First-principles data

crystal	space group	functional	enthalpy of formation [eV atom⁻¹]	measured
trigonal Li<sub>2</sub>TeCl<sub>6</sub>	P-31m	r2SCAN+D4	-1.36	-
tetragonal Ta<sub>2</sub>OsB<sub>2</sub>	P4/mnc	r²SCAN	-0.71	-
tetragonal Be<sub>4</sub>Te<sub>3</sub>Se	P-4m2	r2SCAN+rVV10	-0.55	-
rhombohedral Au<sub>31</sub>InS<sub>16</sub>	R-3m	B3LYP	-0.27	-
Sc6O5	C2/m	r2SCAN+rVV10	-2.92	-
hexagonal Ni<sub>2</sub>Ta<sub>9</sub>S<sub>6</sub>	P-62m	r²SCAN	-0.84	-
fluorite-type MgF<sub>2</sub>	Fm-3m	r²SCAN	-3.68	MgF2 (P42/mnm): formation enthalpy -1123.4 kJ/mol (298 K)
Cd4ZnS5	R3m	r2SCAN+rVV10	-0.81	-